Calculated properties

Calculations on a neutral Al monovacancy (4-fold site) in tetragonal CaAgAl6 (P4/mmm, No. 123) (pure-element reservoirs, 32-atom supercell) with DFT-r2SCAN yield a formation energy of 1.13 eV.